Mg₂Cd₂SeS₃ (P1, no. 1) | PBEsol+D3(BJ) (remark: doubtful: it includes the strain energy of another functional's geometry) | enthalpy of mixing ΔH_mix from the Pc end members MgCdSe₂ and MgCdS₂ 13.56 meV atom⁻¹